First-principles data

When CoNi2Al6 (No. 139) is calculated with SevenNet-0 (machine-learned potential), the E_f is -0.5 eV atom⁻¹.